Formula & Case & Functional & Remark & Result \\
\hline
clean (001) surface of monoclinic WO₃ & ordered monolayer of the sulfonic acid C6H6O3S (R-SO3H → RSO3* + H*, R = phenyl, H* on a surface anion), 1.84 molecules per nm², 1 per cell & rev-vdW-DF2 & protons moved, so the layer isn't quite the equation's product & average number of bonds to the surface 1 per molecule; adsorbate–surface O–W bond length 2.26 Å \\
α-quartz SiO2(0001) with 9.7 geminal silanols per nm² & ordered monolayer of the silanetriol C2H8O3Si (O-H* + R-Si(OH)3 → O-Si(OH)2R* + H2O, R = ethyl), 4.87 molecules per nm², 1 per cell & rev-vdW-DF2 & the silanes aren't cross-linked & average number of bonds to the surface 1 per molecule; adsorbate–surface Si–O bond length 1.67 Å \\
clean W(110) single-crystal surface & ordered monolayer of the phosphonic acid C6H7O3P (R-PO(OH)2 → RPO3H* + ½ H2, R = phenyl), 4.72 molecules per nm², 2 per cell & rev-vdW-DF2 & - & average number of bonds to the surface 3 per molecule; average adsorbate–substrate bond length d(O–W) 2.27 Å \\
clean Pt(111) single-crystal surface & ordered monolayer of the thiol C12H10S (R-SH → RS* + ½ H2, R = biphenyl-4-yl), 5 molecules per nm², 2 per cell & rev-vdW-DF2 & - & average number of bonds to the surface 3 per molecule; average adsorbate–substrate bond length d(S–Pt) 2.46 Å \\
clean Cu(111) single-crystal surface & ordered monolayer of the carboxylic acid C7H6O2 (R-COOH → RCOO* + ½ H2, R = phenyl), 3.64 molecules per nm², 1 per cell & rev-vdW-DF2 & - & average number of bonds to the surface 2 per molecule; average adsorbate–substrate bond length d(O–Cu) 1.99 Å \\
bare wurtzite ZnO(10-10) & ordered monolayer of the phosphonic acid C7H9O3P (R-PO(OH)2 → RPO3H* + H*, R = benzyl, H* on a surface anion), 2.39 molecules per nm², 2 per cell & rev-vdW-DF2 & protons moved, so the layer isn't quite the equation's product & average number of bonds to the surface 2 per molecule; average adsorbate–substrate bond length d(O–Zn) 1.97 Å \\
clean Ag(111) single-crystal surface & ordered monolayer of the thiol C6H6S (R-SH → RS* + ½ H2, R = phenyl), 4.63 molecules per nm², 2 per cell & rev-vdW-DF2 & without the metal adatoms that real thiolates bind & average number of bonds to the surface 3 per molecule; average adsorbate–substrate bond length d(S–Ag) 2.60 Å \\
clean Mo(110) single-crystal surface & ordered monolayer of the phosphonic acid C6H7O3P (R-PO(OH)2 → RPO3H* + ½ H2, R = phenyl), 4.77 molecules per nm², 2 per cell & rev-vdW-DF2 & - & average number of bonds to the surface 3 per molecule; average adsorbate–substrate bond length d(O–Mo) 2.25 Å \\
OH/NH-terminated β-Si₃N₄(0001) (6.0 and 6.0 nm⁻², respectively) & ordered monolayer of the aminosilane C10H17NSi (O-H* + R-SiMe2(NMe2) → O-SiMe2R* + HNMe2, R = phenyl), 2 molecules per nm², 1 per cell & rev-vdW-DF2 & - & average number of bonds to the surface 1 per molecule; adsorbate–surface Si–O bond length 1.68 Å \\
Si(111):H (1 H per topmost Si) & ordered monolayer of the alkene C14H12 (Si-H* + R-CH=CH2 → Si-CH2CH2R*, R = biphenyl-4-yl), 3.91 molecules per nm², 2 per cell & rev-vdW-DF2 & - & average number of bonds to the surface 1 per molecule; average adsorbate–substrate bond length d(C–Si) 1.91 Å \\
clean (-111) surface of monoclinic HfO₂ & ordered monolayer of the carboxylic acid C3H6O2 (R-COOH → RCOO* + H*, R = ethyl, H* on a surface anion), 4.58 molecules per nm², 2 per cell & rev-vdW-DF2 & - & average number of bonds to the surface 1.5 per molecule; average adsorbate–substrate bond length d(O–Hf) 2.18 Å \\
clean Co(0001) single-crystal surface & ordered monolayer of the phosphonic acid C6H7O3P (R-PO(OH)2 → RPO3* + H2, R = phenyl), 3.81 molecules per nm², 2 per cell & rev-vdW-DF2 & - & average number of bonds to the surface 4 per molecule; average adsorbate–substrate bond length d(O–Co) 2.03 Å \\
OH-covered (0001) face of α-Al₂O₃ bearing 15.3 bridging OH groups per square nanometre & ordered monolayer of the aminosilane C16H21NSi (O-H* + R-SiMe2(NMe2) → O-SiMe2R* + HNMe2, R = biphenyl-4-yl), 2.56 molecules per nm², 2 per cell & rev-vdW-DF2 & - & average number of bonds to the surface 1 per molecule; average adsorbate–substrate bond length d(Si–O) 1.67 Å \\
clean Ru(0001) single-crystal surface & ordered monolayer of the thiol C2H6S (R-SH → RS* + ½ H2, R = ethyl), 5.29 molecules per nm², 1 per cell & rev-vdW-DF2 & - & average number of bonds to the surface 3 per molecule; average adsorbate–substrate bond length d(S–Ru) 2.34 Å \\